First-principles data

## interstitial fluorine at the (113)[1-10] Σ11 symmetric tilt grain boundary of fluorite NiSi2, one solute atom per 0.72 nm²
RPBE results
remark: not checked against measurements
Rice-Wang strengthening energy per solute atom (positive = strengthening, negative = embrittling), solute left at its as-cleaved site: -1.15 eV

## gaseous MnO2F, name: fluorodioxomanganese
ωB97M-V//ωB97X-D3(BJ) results
remark: not checked against measurements; unsure, as CCSD(T) disagrees; a ground state's spin is unsure
VEA: 3.06 eV